Computed values

| Formula | Symmetry | System | Theory | Result |
|---|---|---|---|---|
| orthorhombic NiCoHf3Si3 | Amm2 | (001) biaxial strain, ε = -0.8% | SevenNet-0 (machine-learned potential) | elastic strain energy 1.004 meV atom⁻¹; average in-plane stress (tensile positive) -1.310 GPa |
| fluorite-type cobalt disilicide | Fm-3m | (001) biaxial strain, ε = -0.5% | MACE-MPA-0 (machine-learned potential) | elastic strain energy 0.354 meV atom⁻¹; average in-plane stress (tensile positive) -0.833 GPa |
| tetragonal sodium alanate | - | (001) biaxial strain, ε∥ = -4.5%, ε⊥ = 0 | PET-OMAD-S (machine-learned potential) | elastic strain energy 9.113 meV atom⁻¹; average in-plane stress (tensile positive) -3.279 GPa |
| zincblende manganese mononitride | - | (110) biaxial strain, ε∥ = +2%, ε⊥ = 0 | r2SCAN | elastic strain energy 13.69 meV atom⁻¹; average in-plane stress (tensile positive) 11.55 GPa |
| tetragonal hafnium titanate | P4/nbm | (001) biaxial strain, ε = -1.6% | SevenNet-0 (machine-learned potential) | elastic strain energy 7.105 meV atom⁻¹; average in-plane stress (tensile positive) -6.931 GPa |
| orthorhombic Ca3PSb | Pmm2 | (010) biaxial strain, ε = -1.5% | PBEsol | elastic strain energy 2.543 meV atom⁻¹; average in-plane stress (tensile positive) -0.775 GPa |
| orthorhombic TiHfSi4 | F222 | -1% uniaxial strain parallel to [001] | MACE-MPA-0 (machine-learned potential) | elastic strain energy 1.549 meV atom⁻¹; uniaxial stress (tension positive) -3.298 GPa |
| rhombohedral FeMgO3 | R-3 | -1% uniaxial strain parallel to [0001] | PET-OMat-S (machine-learned potential) | elastic strain energy 0.546 meV atom⁻¹; uniaxial stress (tension positive) -1.713 GPa |